First-principles data

formula & case & method & remark & log10 kb (s⁻¹ per site, unit coverages) at 300 °C & reactive sticking coefficient at 300 °C (log10) \\
\hline
SiH3OC(CH3)(CHC(CH3)(O))* → acac* + SiH3* on Mo(321) & acac: acetylacetonate & harmonic transition-state theory on RPBE//rev-vdW-DF2 & it probably has a faster way to split & -1.1 & 0.0 \\